DFT results

Task: estimate the harmonic transition-state theory on rev-vdW-DF2 result for *CH3CH(CH3)OH → *CH3CH(CH3)O + *H on CH2CHCHCH2*-precovered Ru(0001), 2.0 CH2CHCHCH2* nm⁻² (slab cell with a surface area of 1.02 nm²) (remark: this method missed its lab check on clean surfaces' barriers; any barrier to entering the layer is left out; may be too fast, as any rise to the separated fragments isn't counted).
Answer: log10 of the probability of reaction per impinging gas molecule at 300 °C, provided the layer does not block it -0.9

Q: What does harmonic transition-state theory on rev-vdW-DF2 give for the reaction Rh(MeCp)(chd)* → Rh(cyclo[C(CH2)CHCHCHCH])(chd)* + H* on Rh(211) precovered with 7.9 O per nm² (1.78 nm² cell, chd: 1,3-cyclohexadiene) (remark: this method missed its lab check on clean surfaces' barriers; the layer rearranges into a higher form than its reference, and a lower one may exist; may be too fast, as any rise to the separated fragments isn't counted)?
A: The log10 of the probability of reaction per impinging gas molecule at 300 °C, provided the layer does not block it is -0.4.